Simulation summary

Within DFT (PBEsol), AlCoCuTi (space group F-43m, #216) is found to have a compression modulus of 173 GPa.
V8CrFe3 (space group C2/m) was studied in MACE-MPA-0 (machine-learned potential), where its compression modulus equals 169 GPa.
Within DFT (PBEsol), CsKMgPb (space group Ama2, #40) is found to have a compression modulus of 12 GPa.
In2CN2O2 (space group P63/mmc) was studied in DFT (PBEsol), where its compression modulus equals 141 GPa.
Within DFT (PBEsol), F6MoNaTl2 (space group Fm-3m, #225) is found to have a compression modulus of 49 GPa.
Within MACE-MPA-0 (machine-learned potential), Au2Cu3O6Y (space group C2/m, #12) is found to have a compression modulus of 79 GPa.
Within MACE-MPA-0 (machine-learned potential), Ca3Mn2CoRu3Sb6 (space group F222) is found to have a compression modulus of 77 GPa.
Within PET-OMat-S (machine-learned potential), Se8Sn2TaTi (space group C2/m, #12) is found to have a compression modulus of 30 GPa.
AuNi5Pt4 (space group P4/mmm, #123) was studied in EAM (force field), where its compression modulus equals 198 GPa.
Within DFT (PBEsol), Co3Mn2Si (space group P6_3/mmc, #194) is found to have a compression modulus of 174 GPa.
InMn2Ti (space group P4/mmm, #123) was studied in MACE-MPA-0 (machine-learned potential), where its compression modulus equals 97 GPa.
Within SevenNet-0 (machine-learned potential), GeSe3Y4 (space group P2/c, #13) is found to have a compression modulus of 74 GPa.